Computed values

## 4H-SiC(11-20) + 0.9 HF/nm² (adsorbed on the bare surface), removal of one surface atom as SiF(g), 1.07 nm^2 surface supercell
RPBE//r2SCAN+rVV10 results
remark: not checked against measurements; an upper bound
E_removal (easiest site found, any ligands from the surface): 7.63 eV

## Ge(100)-(2×1), with one H on each dimer atom, after adsorbing 0.8 O per nm², removal of one surface atom as GeO(g), 1.28 nm² cell
HSE06//r2SCAN+rVV10 results
remark: not checked against measurements; an upper bound
E_removal (easiest site found, any ligands from the surface): 3.70 eV